Simulation summary

Task: estimate the r²SCAN with HSE06 band edges result for Sr vacancy in Ruddlesden-Popper SrLa2Al2O7 (space group I4/mmm).
Answer: ZPL energy for electron capture by the -1 charge state 3.30 eV, relaxation energy E_rel (electron capture, initial charge -1) 1.33 eV, mean energy of the phonons coupled to electron capture by a center of charge -1 58 meV, lower limit of the Huang-Rhys parameter for electron capture at q = -1 22.8, classical barrier for electron capture by multiphonon emission at a center of charge -1 0.73 eV and PL band maximum ħω_max for radiative capture of a CBM electron in charge state -1 1.97 eV

Q: What does r²SCAN+U give for the (211) surface of ErCu3Fe4O12 (space group Im-3) (ending in ErFeO2 (out of ErCuFe2O2) over O and O, from the bulk band edges) (remark: 4f levels left out)?
A: The ionization potential is 6.08 eV.

Q: What does r²SCAN with HSE06 band edges give for a magnesium-on-aluminum substitution in ordered In0.125Al0.875N (space group No. 8) (site 2a at 0.09 0 0.67, in equilibrium with the phases into which the crystal would decompose) (remark: further charges may be stable)?
A: The formation energy E_f of the defect with charge 0 for a Fermi level at the top of the valence band is 1.61 eV and the formation energy E_f of the defect with charge -1 for a Fermi level at the top of the valence band is 2.49 eV.

Task: estimate the r2SCAN result for Ni(i) diffusion in zincblende InP (singly positive, unpaired electrons: 1).
Answer: migration energy (Em) for three-dimensional transport 0.73 eV

Q: What does r2SCAN give for a (111)-oriented RhGa3 surface (space group No. 63) (terminated by Ga over Ga and Ga)?
A: The direction-averaged surface stress (tensile positive) is 1.0 N/m.

Q: What does HSE06 give for a (001)-oriented Sr2Ga2S5 surface (space group No. 61) (terminated by Sr over S, from the bulk band edges)?
A: The ionization potential is 5.10 eV.

Q: What does r²SCAN+rVV10 with HSE06 band edges give for a nitrogen-on-oxygen substitution in Ba2OSe (space group No. 31) (in the growth that favours it most) (remark: further charges may be stable)?
A: The formation energy with the Fermi level at midgap is 1.10 eV.

Task: estimate the r²SCAN with HSE06 band edges result for a fluorine-on-oxygen substitution in rosiaite-type CaSb2O6 (in the growth that favours it most) (remark: further charges may be stable).
Answer: formation energy with the Fermi level at midgap 0.23 eV